{"compound": "Pd6 Si2 Sn1", "space_group": "P-6", "system": "(11-21) surface plane", "method": "r²SCAN", "remark": "on the PdSnSi side of (11−21), nearest to Pd and Si", "DFT-r2SCAN reaction barrier for CO2 dissociation from the adsorbed molecular precursor [eV]": 0.52, "r²SCAN transition state energy for dissociative chemisorption of CO2 [eV]": 0.40, "EFS(CO2 dissociation, adjacent fragments, r²SCAN) [eV]": 0.18}
{"compound": "In5 Se1", "space_group": "C2/m", "system": "(20-1) surface plane", "method": "r²SCAN", "remark": "on the In side of (20−1), next to In", "DFT-r2SCAN reaction barrier for CO2 dissociation from the adsorbed molecular precursor [eV]": 1.16, "ΔE‡_diss from CO2(g) (r²SCAN) [eV]": 1.05, "r²SCAN transition state energy for dissociative chemisorption of CO2 [eV]": 1.05}
{"compound": "In2 N1 Sc2", "space_group": "R-3m", "system": "(0001) surface plane", "method": "r²SCAN", "remark": "on (0001), nearest to In", "DFT-r2SCAN reaction barrier for CO2 dissociation from the adsorbed molecular precursor [eV]": 1.24, "ΔE‡_diss from CO2(g) (r²SCAN) [eV]": 1.18, "EFS(CO2 dissociation, adjacent fragments, r²SCAN) [eV]": 0.81, "r²SCAN transition state energy for dissociative chemisorption of CO2 [eV]": 1.18}
{"compound": "η-AuSn4", "space_group": "Ccce", "system": "(010) surface plane", "method": "r²SCAN", "remark": "on (010), next to Sn", "DFT-r2SCAN reaction barrier for CO2 dissociation from the adsorbed molecular precursor [eV]": 1.69, "ΔE‡_diss from CO2(g) (r²SCAN) [eV]": 1.63, "r²SCAN transition state energy for dissociative chemisorption of CO2 [eV]": 1.63}